Crystal	Functional	Result
Al(N(CH3)2)2 adsorbed on Al-terminated Al3Ti(110)	rev-vdW-DF2	shortest interfacial Al–Ti bond, adsorbate Al to surface Ti 2.56 Å; shortest bond from adsorbate Al to surface Al 2.76 Å; shortest interfacial N–Al bond, adsorbate N to surface Al 2.13 Å; d(Al–N) in the adsorbate 1.95 Å; d(C–N) in the adsorbate 1.48 Å
AlH3(N(CH3)3) adsorbed on Al-terminated γ-TiAl(110)	rev-vdW-DF2	shortest interfacial Al–Ti bond, adsorbate Al to surface Ti 2.66 Å; shortest bond from adsorbate Al to surface Al 2.75 Å; shortest interfacial H–Ti bond, adsorbate H to surface Ti 1.86 Å; shortest interfacial H–Al bond, adsorbate H to surface Al 1.82 Å; d(Al–N) in the adsorbate 2.08 Å; d(C–N) in the adsorbate 1.49 Å